ordered Sn$_{0.5}$Si$_{0.25}$Ge$_{0.25}$O$_{2}$ (P1, no. 1)
functional: GGA-PBE
ρ$_{calc}$: 3.238 g/cm3
mean nearest-neighbour (NN) spacing: 1.776 Å
a-axis lattice constant: 5.135 Å
lattice constant b: 7.129 Å
c-axis lattice parameter: 7.459 Å
average nearest-neighbor distance around Si (CN = 4): 1.638 Å

SnSiO4 (Cmmm), neutral Sn-on-Si antisite, under +1% of biaxial strain in the (001) plane ({001} on the underlying tetragonal axes), 24-atom cell
functional: HSE06@PBE
theoretical largest spacing between adjacent energy levels near the Fermi level: 4.127 eV
theoretical gap between the highest occupied and lowest unoccupied levels: 4.127 eV

(100)-oriented TiIrO$_{4}$ surface (I$\bar{4}$m2, no. 119), thickness t = 3.9 Å
functional: SevenNet-l3i5 (machine-learned potential)
surface formation energy: 0.52 J/m²

Hf$_{2}$Zr$_{2}$CN$_{3}$ (R$\bar{3}$m, no. 166)
functional: GGA-PBE
a-axis lattice constant: 3.252 Å
c-axis lattice parameter: 31.87 Å